InGaZnO4 in P2/m, interstitial N, Ga and Zn ordered in rows, charge +2, spin 1/2, about Cs symmetry, nucleus: In with 6 O at 2.11 to 2.23 Å, 4.46 Å from the atom with the most spin, mean of 2 alike by DD-PBE0 on HSE06 geometries → atomic spin population (Voronoi partitioning) 0.000 electrons
clean Si(001)-2×1, strained by +1.5% in its plane, neutral C atom on Si's site, 2.44 nm² cell by r2SCAN+rVV10 (remark: this method missed its lab check) → segregation energy from the ninth atomic layer to the top atomic layer (negative if favourable) -1.02 eV, segregation energy from the ninth atomic layer to the second atomic layer (negative if favourable) -0.20 eV, segregation energy from the ninth atomic layer to the third atomic layer (between the dimer rows) (negative if favourable) 0.50 eV, segregation energy from the ninth atomic layer to the third atomic layer (under a dimer row) (negative if favourable) -0.71 eV, segregation energy from the ninth atomic layer to the fourth atomic layer (between the dimer rows) (negative if favourable) 0.34 eV, segregation energy from the ninth atomic layer to the fourth atomic layer (under a dimer row) (negative if favourable) -0.70 eV